According to harmonic transition-state theory on RPBE//rev-vdW-DF2, *AlHCl → *AlH + *Cl on Ni2Al3(10-11) (Al-terminated) has a log10(k1/s⁻¹), forward step, T = 200 °C of 8.3, a log10(k1/s⁻¹), forward step, T = 300 °C of 9.0, a log10(k1/s⁻¹), forward step, T = 400 °C of 9.5 and a log10 of the site-normalized backward rate constant in s⁻¹ at unit coverages, 300 °C of 7.5.
At the rev-vdW-DF2 level, the band of the Ga-O stretch of OH bonded to Ga (4 modes per cell) at the reacting site after the step O-H* + MoO2Cl2 → O-MoO2Cl* + HCl on GaAs(110) with 1 ML OH atop surface Ga and 1 ML H atop surface As (one per site) (cell area 1.4 nm²) (remark: not checked against measurements; the product may have lower forms) shows an IR intensity per cell with the field normal to the surface of 34 km/mol.
At the ωB97M-V//ωB97X-D3(BJ) level, the vapor-phase conversion of Mo(C6H6)(CO)2 into MoH(C6H6)(OH)(CO)2 via H2O oxidative addition (remark: this method missed its lab check on activation energies) shows an enthalpy of activation at 298 K (singlet pathway, from separated reactants) of 40.3 kJ mol⁻¹.
At the r²SCAN ΔSCF level, Cu in an interstitial position paired with Hf-site Mg (Cu_i–Mg_Hf) in monoclinic hafnium dioxide (charge -3, atom: Mg with 7 O at 2.08 to 2.55 Å and 1 Cu at 2.53 Å, part of the defect) (remark: such values missed their lab check, which had only other elements; the frozen core may make Mg's shifts 10 to 20% too large) shows a Mg 2p core-level binding energy shift relative to substitutional Mg on the Hf site in charge state -2 of -0.01 eV, an initial-state contribution to the Mg 2p core-level shift relative to substitutional Mg on the Hf site in charge state -2 of 0.12 eV and a final-state relaxation contribution to the Mg 2p BE shift (reference: Mg on the Hf sublattice at charge -2) of -0.13 eV.